At the revPBE level, cubic BaSnO3 (space group Pm-3m) (-1% uniaxial strain along [001]) shows an average electron effective mass of 0.13 m_e. Experimentally, BaSnO3 (Pm-3m) has an electron mass of 0.4 m_e (film, 298 K, from thermopower versus carrier density, La-doped, thermopower modulation).
According to DFT-PBEsol, Ruddlesden-Popper Sr2ZrO4 (at 4 gigapascals) (remark: doubtful) has an average electron effective mass of 0.50 m_e.
At the DFT (LDA) level, ScPO4 (space group I-4, #82) shows an average electron effective mass of 0.68 m_e.
According to DFT-PBEsol, KSrHfBiO6 (space group F-43m, #216) (under biaxial strain of +1.5% in the (001) plane) (remark: doubtful) has an average electron effective mass of 0.36 m_e.
At the RPBE level, Ge3Si3N8 (space group R-3m, #166) (under biaxial strain of +1.5% in the (0001) plane) shows an average electron effective mass of 0.26 m_e.
According to DFT-PBEsol, KMgNiO6I (space group P312, #149) ((0001) in-plane biaxial strain of +3.6%, no out-of-plane cell relaxation) has an average electron effective mass of 0.72 m_e.
According to DFT (LDA), W3MoS8 (space group Imm2, #44) ((010) in-plane biaxial strain of +2.25%, no out-of-plane cell relaxation) has an average electron effective mass of 0.53 m_e.
At the DFT-PBEsol level, SrCaAsI (space group Pmm2, #25) (under biaxial strain of +0.5% in the (001) plane) shows an average electron effective mass of 0.27 m_e.
At the DFT-PBEsol level, a sheet of NbMo2ReS8 (+3% biaxial strain in its plane) (remark: doubtful) shows an average electron effective mass of 0.95 m_e.
According to DFT-PBEsol, Cu4AlGa3O8 (space group P-3m1, #164) has an average electron effective mass of 0.55 m_e.
According to DFT-PBE, In3GaP4 (space group P-43m, #215) (under biaxial strain of +1.2% in the (111) plane) has an average electron effective mass of 0.04 m_e.
According to DFT (LDA), an ultrathin sheet of Cd3ZnCl8 has an average electron effective mass of 0.42 m_e.
According to GFN1-xTB (tight binding), bronze-phase TiO2 (+1.5% axial strain along [010] at fixed cross-section) (remark: doubtful) has an average electron effective mass of 2.57 m_e. In experiments on unstrained TiO2 (anatase, I41/amd), the electron mass is 1 m_e (approximate).
According to DFT-PBE, ScInGa2O6 (space group R3, #146) has an average electron effective mass of 0.29 m_e.
At the PBE+rVV10L level, Ba2SrZrTi2O9 (space group Cmmm) shows an average electron effective mass of 0.66 m_e.
According to GFN1-xTB (tight binding), 2H-WSSe (space group P6_3mc, #186) (under biaxial strain of +2% in the (0001) plane) has an average electron effective mass of 0.60 m_e.
According to DFT-r2SCAN, Sn4S7Se (space group Cm, #8) (remark: doubtful) has an average electron effective mass of 0.39 m_e.
According to PBE+D3(BJ), BiInSe2Te (space group R3m, #160) (remark: doubtful) has an average electron effective mass of 0.20 m_e.
According to revPBE, Ge5SiN8 (space group R-3m, #166) has an average electron effective mass of 0.40 m_e.
According to DFT (LDA), Pb2OF5 (space group C2/m) has an average electron effective mass of 0.54 m_e.
According to DFT-PBE, Sc2HfGeO7 (space group Cmc2_1, #36) (using the Sc2TiGeO7 cell parameters) has an average electron effective mass of 2.96 m_e.
At the RPBE level, BaSrTi2O6 (space group P4/mmm) (+2.4% uniaxial strain along [100], other dimensions held) shows an average electron effective mass of 0.62 m_e.
At the DFT-r2SCAN level, BaGe6N8 (space group Imm2, #44) (remark: doubtful) shows an average electron effective mass of 0.77 m_e.
At the GFN1-xTB (tight binding) level, 2H-WS2 (-2.25% axial strain along [11-20] at fixed cross-section) (remark: doubtful: it relaxed to a cell whose proportions differ from the given one's by over 8%) shows an average electron effective mass of 0.78 m_e.
At the GLLB-SC level, SnGe2Si2 (space group Cm, #8) (remark: doubtful) shows an average electron effective mass of 0.15 m_e.
At the r²SCAN+rVV10 level, HfSiO4 (space group P-6m2) (-3% biaxial strain in the (0001) plane) shows an average electron effective mass of 0.69 m_e.
At the DFT-PBEsol level, GeSi3O8 (space group P3) (-4.5% uniaxial strain along [1-100], other dimensions held) shows an average electron effective mass of 0.62 m_e.
According to DFT-PBEsol, orthorhombic MgSiN2 (space group Pna2_1, #33) (under biaxial strain of +2% in the (010) plane) has an average electron effective mass of 0.34 m_e.
According to DFT-PBE, LaGaO3 (space group Imma, #74) (-0.75% strain applied along the [001] axis) has an average electron effective mass of 0.41 m_e.
According to DFT-PBEsol, InGa2N3 (space group P3m1) (remark: doubtful: the differences between the cells may be largely numerical noise or rounding) has an average electron effective mass of 0.08 m_e.
According to DFT-r2SCAN, hexagonal diamond Si (space group P63/mmc) (+2.4% uniaxial strain along [0001]) (remark: doubtful) has an average electron effective mass of 0.27 m_e. In the lab, unstrained Si (phase not stated) shows an electron mass of 0.19 m_e (light electrons (smaller of two masses)).
At the PW91 level, Hf2TiO6 (space group P-3m1, #164) shows an average electron effective mass of 2.00 m_e.